{"formula": "Ag(111)/Ag2SO4(001) stack", "xc": "r2SCAN+rVV10", "shortest distance across [Å]": 2.53, "interface dipole [eV]": -0.964}
{"formula": "P-4m2 AlInP2(112) [zincblende (110)] on I-42d CuGaSe2(110), fit 2", "xc": "r2SCAN+rVV10 with HSE06 band edges", "valence offset (film less substrate) [eV]": -0.275, "conduction offset (film less substrate) [eV]": 0.548}
{"formula": "Fm-3m ScAs(100) on P43212 Cu2S(101)", "xc": "r2SCAN+rVV10 with HSE06 band edges", "remark": "this method failed a lab check: a barrier's change between two metals on one substrate", "electron barrier [eV]": 0.609, "hole barrier [eV]": 0.708}
{"formula": "Fm-3m K2Pt(110) on I-42d CuGaS2(110)", "xc": "r2SCAN+rVV10", "work of separation [J/m²]": 1.01, "shortest distance across [Å]": 2.39, "interface dipole [eV]": -2.47}
{"formula": "CaNb2O4(010)/ZnGa2O4(111) stack", "xc": "r2SCAN+rVV10", "work of separation [J/m²]": 2.67, "shortest distance across [Å]": 1.93, "interface dipole [eV]": -0.852}
{"formula": "Bi2Te2Se(0001)/Si3Ge(112) [diamond structure (110)] junction", "xc": "r2SCAN+rVV10 with HSE06 band edges", "valence offset (film less substrate) [eV]": -0.356, "conduction offset (film less substrate) [eV]": -0.884}
{"formula": "Sr2NBr(0001)/WSe2(0001) junction", "xc": "r2SCAN+rVV10 with HSE06 band edges", "valence offset (film less substrate) [eV]": -0.735, "conduction offset (film less substrate) [eV]": 0.728}
{"formula": "B19 WIr", "sg": "Pmma", "case": "partner: MgO(001), face: (0 1 1)", "xc": "r²SCAN", "work of adhesion to MgO(001) by r2SCAN [J/m²]": 1.05}
{"formula": "Pnma CuSbS2(001) on Pnma BiCuS2(001)", "xc": "r2SCAN+rVV10", "work of separation [J/m²]": 0.756, "shortest distance across [Å]": 2.28, "interface dipole [eV]": 0.256}
{"formula": "Fe2VSi", "sg": "#225", "case": "(110)-oriented surface", "xc": "r²SCAN", "surface energy [J/m²]": 2.39}
{"formula": "Fd-3m ZrMo2(100) on Fd-3m HfMo2(100), fit 2", "xc": "r2SCAN+rVV10", "work of separation [J/m²]": 6.64, "shortest distance across [Å]": 2.66, "contact potential [eV]": 0.0211}
{"formula": "Pca21 CoAsS(100) on Fd-3m Si(100), fit 2", "xc": "r2SCAN+rVV10 with HSE06 band edges", "valence offset (film less substrate) [eV]": -0.617, "conduction offset (film less substrate) [eV]": 0.0512}
{"formula": "P42/mnm TiO2(100) on I4/mmm Sr4P2O(001), fit 3", "xc": "r2SCAN+rVV10", "work of separation [J/m²]": 0.931, "shortest distance across [Å]": 2.41, "interface dipole [eV]": 2.11}
{"formula": "1L-MgBr2/1L-WSTe", "xc": "r2SCAN+rVV10 with HSE06 band edges", "remark": "this method failed a lab check: barrier for holes", "hole barrier from the lower sheet into the upper [eV]": 3.48}
{"formula": "Fm-3m Au(111) on R-3m MgAl2Se4(0001), fit 2", "xc": "r2SCAN+rVV10", "shortest distance across [Å]": 3.08, "interface dipole [eV]": 0.947}
{"formula": "strontium bismuth niobium oxide", "sg": "#36", "experiment": "density = 7.293 g/cm³ (orthorhombic Aurivillius, ceramic, X-ray density, XRD Rietveld refinement)", "xc": "r²SCAN", "density [g/cm³]": 7.13, "energy above competing phases [meV/atom]": -18, "cohesive energy [eV/atom]": 5.69}
{"formula": "InSe monolayer/HfSiS interface", "xc": "r2SCAN+rVV10 with HSE06 band edges", "remark": "this method failed a lab check: a barrier's change between two contacts, against spectra", "electron barrier [eV]": 0.647, "hole barrier [eV]": 1.77}
{"formula": "1L-Mo0.5W0.5Te2/1L-In2Se3-oct", "xc": "r2SCAN+rVV10 with HSE06 band edges", "remark": "unreliable, as it has next to no gap; this method failed a lab check: barrier for holes", "hole barrier from the lower sheet into the upper [eV]": -1.70}
{"formula": "Bi on InGaAs2(001)", "xc": "r²SCAN", "interface energy [J/m²]": 0.580}
{"formula": "PrCd(111)/NdPt2(111) stack, lattice match 2", "xc": "r2SCAN+rVV10", "work of separation [J/m²]": 3.43, "shortest distance across [Å]": 2.93, "contact potential [eV]": -1.45}
{"formula": "fluorite-type nickel disilicide", "experiment": "formation enthalpy = -86.5 kJ/mol (298 K)", "xc": "r²SCAN", "formation energy [eV per atom]": -0.35}
{"formula": "TaIr3(110)/PtP2(100) stack, lattice match 3", "xc": "r2SCAN+rVV10", "remark": "this method failed a lab check: work of separation", "work of separation [J/m²]": 3.83}
{"formula": "NiSi(001)/LaOCl(001) stack", "xc": "r2SCAN+rVV10", "shortest distance across [Å]": 2.41, "interface dipole [eV]": 0.486}
{"formula": "La3Ta on amorphous Al2O3", "xc": "r²SCAN", "remark": "a learned potential made the glass", "work function of the parted electrode [eV]": 2.69}
{"formula": "trigonal GeO2(10-10)/NdBO3(100) stack, lattice match 2", "xc": "r2SCAN+rVV10", "shortest distance across [Å]": 1.50}
{"formula": "Ni3S2(10-11)/In(101) stack", "xc": "r2SCAN+rVV10", "work of separation [J/m²]": 1.19, "shortest distance across [Å]": 2.66, "contact potential [eV]": 0.722}
{"formula": "monoclinic HfZrO4(10-2) [ferroelectric hafnia (210)]/Mg3P2O8(011) stack", "xc": "r2SCAN+rVV10", "work of separation [J/m²]": 1.16, "shortest distance across [Å]": 1.88, "interface dipole [eV]": 0.0977}
{"formula": "TiN(100)/Rb2O(100) stack", "xc": "r2SCAN+rVV10", "shortest distance across [Å]": 3.39, "interface dipole [eV]": 1.35}
{"formula": "Eu contact to Ge(110)", "xc": "r2SCAN with HSE06 band edges", "electron barrier [eV]": 0.747, "hole barrier [eV]": -0.0942}
{"formula": "Li(110)/FeSn(10-10) stack, lattice match 2", "xc": "r2SCAN+rVV10", "work of separation [J/m²]": 1.81, "shortest distance across [Å]": 2.64, "contact potential [eV]": -1.02}
{"formula": "KMnF3(100)/Ge(100) junction", "xc": "r2SCAN+rVV10 with HSE06 band edges", "valence offset (film less substrate) [eV]": -2.47, "conduction offset (film less substrate) [eV]": 1.94}
{"formula": "NiGe(001)/CsS(010) stack", "xc": "r2SCAN+rVV10", "shortest distance across [Å]": 2.44, "interface dipole [eV]": 1.58}